{"compound": "near-interface N_O in an a-Al2O3/a-InGa3Zn2O8 stack", "system": "site in the amorphous Al2O3 film, 1.8 Å off interface 1, bonds to 2 aluminum and 1 gallium", "method": "TASK", "remark": "one site in one model; the glass itself may hold the carrier; the same calculation in HSE06 missed its lab check", "transition level above valence band of amorphous InGa3Zn2O8 (+1/0) [eV]": 0.58}
{"compound": "N on O's site near the interface of amorphous HfO2 on amorphous InGa3Zn2O8", "system": "1.5 Å into the amorphous InGa3Zn2O8 from interface 1, at a site bonded to 2 Ga + 1 Hf", "method": "HISS", "remark": "one site in one model; one charge is only metastable; the glass itself may hold the carrier; includes a wider rearrangement of the stack; not converged with the cell's size; the same calculation in HSE06 missed its lab check", "transition level above valence band of amorphous InGa3Zn2O8 (+1/0) [eV]": 3.86}